Computed values

| Compound | Space group | Functional | Result |
|---|---|---|---|
| InFe$_4$Y | F-43m | r2SCAN | avg. Bader vol. (Y) 14.4 Å^3; avg. Bader vol. (Fe) 15.1 Å^3; avg. Bader vol. (In) 20.6 Å^3 |
| Rh$_9$FeNb$_2$ | P4/mmm | r2SCAN | plasma frequency 5.06 eV; root-mean-square Fermi velocity 4.80 ×10⁵ m/s; ρ·λ 9.84 ×10⁻¹⁶ Ω m²; ħω_p,min 4.32 eV; Drude plasma energy (maximum over directions) 5.39 eV; resistivity–mean free path product along the best axis 8.68 ×10⁻¹⁶ Ω m² |
| TaZrHf$_2$N$_4$ | P2/m | r2SCAN | C$_{11}$ 498 GPa; C$_{12}$ 169 GPa; C$_{13}$ 212 GPa; C$_{22}$ 498 GPa; C$_{23}$ 212 GPa; C$_{33}$ 438 GPa |
| ZnRh$_2$Ni$_4$ | C2/m | r2SCAN | minimum Ni–Rh interatomic distance 2.52 Å; minimum Ni–Zn interatomic distance 2.57 Å |